Simulation summary

When KNaO (Fddd) is calculated with hybrid DFT (HSE06), the calculated electronic band gap is 3.21 eV. We ran DFT (r2SCAN) on Ca$_3$Y$_2$Te$_6$ (R$\bar{3}$m, no. 166) and found that its net magnetization is 0.00 μB/atom. We ran DFT (r2SCAN) on LiTa$_2$NSe$_2$ (R$\bar{3}$m, no. 166) and found that its modulus of elasticity in shear is 85.4 GPa and its Young modulus is 209 GPa. When KTl$_2$CrCl$_6$ (R$\bar{3}$, no. 148) is calculated with DFT (r2SCAN), the atomic volume is 28.6 Å³/atom. When LaEuO3 (Pnma) is calculated with DFT (r2SCAN), the theoretical density is 7.05 g cm⁻³, the energy relative to competing phases is 48 meV atom⁻¹ and the E$_{coh}$ per atom is 6.29 eV/atom. When TiFe (Pm$\bar{3}$m, no. 221) is calculated with DFT (r2SCAN), the bulk modulus B$_0$ is 207 GPa. We ran hybrid DFT (HSE06) on MgBe$_2$Al(PO$_4$)$_3$ (C2, no. 5) and found that its E$_{form}$ is -2.65 eV/atom. We ran DFT (r2SCAN) on Li$_2$EuCu$_2$ (I4/mmm, no. 139) and found that its net magnetization is 1.45 μB/atom.